Within transition-state theory on rev-vdW-DF2//r²SCAN+rVV10, the reaction O-[C6H11]* + MoCl5 → O-MoCl4* + [C6H11]Cl at a full inhibitor layer of 3-hexyne (bound by hexyne + H* → C6H11*; 2.5 per nm²) on a-HfO2 (6.7 OH/nm²) (at a gas pressure of 10 Pa, in a 1.19 nm² simulation cell) (remark: not checked against measurements; an unconfirmed saddle; one patch of a glass that a learned potential made; the adsorbed precursor is ionized, so this holds only at about one per cell; with estimated vibrations) is found to have a log10(k/s⁻¹) from the adsorbed state at 400 °C of 2.3.
Within transition-state theory on optB88-vdW//r²SCAN+rVV10, the reaction [C2F3O2]* + Hf(NMe2)4 → NMe2* + [C2F3O2]Hf(NMe2)3 (Hf(NMe2)4 = tetrakis(dimethylamido)hafnium) at a full inhibitor layer of CF3COOH (bound by CF3COOH + NH2* → C2O2F3* + NH3; 3.4 per nm²), less one molecule per cell, on amorphous Si3N4, surface groups: 4.3 NH2/nm² + 4.3 NH/nm² (at a gas pressure of 10 Pa, in a 1.16 nm² simulation cell) (remark: not checked against measurements; an unconfirmed saddle; its edge-sharing tetrahedra may be unusually reactive; one patch of a glass that a learned potential made; the slab has a lower form; with estimated vibrations) is found to have a log10(k/s⁻¹) from the adsorbed state at 250 °C of -11.2.
The reaction [C4H9S]* + HfCp(NMe2)3 → NMe2* + [C4H9S]Hf(C5H5)(NMe2)2 (HfCp(NMe2)3 = (cyclopentadienyl)tris(dimethylamido)hafnium) at a full inhibitor layer of butanethiol (bound by BuSH → C4H9S* + ½ H2; 5.7 per nm²), less one molecule per cell, on bare Ru(0001) (1.57 nm² cell, gas at 10 Pa) was studied in transition-state theory on optB88-vdW//r²SCAN+rVV10 (remark: not checked against measurements; from a constrained structure, not a true saddle; with estimated vibrations), where its log10(k/s⁻¹) from the adsorbed state at 250 °C equals -38.9.
The reaction GeH4 → GeH3* + H* on a-Al2O3 (7.2 OH/nm²) (at a gas pressure of 10 Pa, in a 1.11 nm² simulation cell) was studied in transition-state theory on HSE06-D3(BJ)//r²SCAN+rVV10 (remark: r2SCAN+rVV10 missed its lab check on sticking probabilities; includes a surface proton's move; one patch of a glass that a learned potential made; the slab has a lower form; with estimated vibrations), where its log10(k/s⁻¹) from the adsorbed state at 250 °C equals -0.4.
The reaction APTES → C9H22NO3Si* + H* (by N-H scission, opening one of the surface's Si-O bonds; APTES = (3-aminopropyl)triethoxysilane) on methylated a-SiO2 slab modeling SiOCH, bearing 2.8 Si-CH3 groups and 1.4 OH groups per nm² (at a gas pressure of 10 Pa, in a 1.45 nm² simulation cell) was studied in transition-state theory on rev-vdW-DF2//r²SCAN+rVV10 (remark: this method missed its lab check on sticking probabilities; one patch of a glass that a learned potential made; the slab may have a lower form; with estimated vibrations), where its log10(k/s⁻¹) from the adsorbed state at 250 °C equals -1.3.
Within transition-state theory on rev-vdW-DF2//r²SCAN+rVV10, the reaction [C4H9S]* + MoF6 → F* + [C4H9S]MoF5 at a full inhibitor layer of butanethiol (bound by BuSH → C4H9S* + ½ H2; 5.6 per nm²), less one molecule per cell, on clean TiN(100) surface (at a gas pressure of 10 Pa, in a 1.78 nm² simulation cell) (remark: not checked against measurements; from a constrained structure, not a true saddle; the adsorbed precursor is ionized, so this holds only at about one per cell; the products lie above the transition state; the reference layer relaxed to a lower form; the top may be a constrained point on the way into the layer; with estimated vibrations) is found to have a log10(k/s⁻¹) from the adsorbed state at 400 °C of 10.4.
Within transition-state theory on optB88-vdW//r²SCAN+rVV10, the reaction HfCp2Me2 → Hf(C5H5)2Me* + Me* (HfCp2Me2 = bis(cyclopentadienyl)dimethylhafnium) at a full inhibitor layer of butylphosphonic acid (bound by BuPO3H2 → PC4H10O3* + ½ H2; 5.4 per nm²), less one molecule per cell, on bare W(110) (1.48 nm² cell, gas at 10 Pa) (remark: not checked against measurements; from a constrained structure, not a true saddle; its electronic state is in doubt; the inhibitors move aside, over an unknown barrier; the reference layer relaxed to a lower form; with estimated vibrations) is found to have a log10(k/s⁻¹) from the adsorbed state at 250 °C of -47.1.
Within transition-state theory on rev-vdW-DF2//r²SCAN+rVV10, the reaction HfCp(NMe2)3 → Hf(C5H5)(NMe2)2* + NMe2* (HfCp(NMe2)3 = (cyclopentadienyl)tris(dimethylamido)hafnium) at a full inhibitor layer of 3-hexyne (bound by hexyne → C6H9* + ½ H2; 2.7 per nm²) on clean Cu(111) (at a gas pressure of 10 Pa, in a 1.48 nm² simulation cell) (remark: not checked against measurements; from a constrained structure, not a true saddle; with estimated vibrations) is found to have a log10(k/s⁻¹) from the adsorbed state at 250 °C of -19.2.
The reaction Ru(EtCp)(NC4H4) → Ru(NC4H4)* + EtCp* (Ru(EtCp)(NC4H4) = (ethylcyclopentadienyl)(pyrrolyl)ruthenium) on monoclinic ZrO2(-111), hydroxylated (4.5 bridging OH per nm²) (at a gas pressure of 10 Pa, in a 1.33 nm² simulation cell) was studied in transition-state theory on HSE06-D3(BJ)//r²SCAN+rVV10 (remark: r2SCAN+rVV10 missed its lab check on sticking probabilities; with estimated vibrations), where its log10(k/s⁻¹) from the adsorbed state at 250 °C equals -14.6.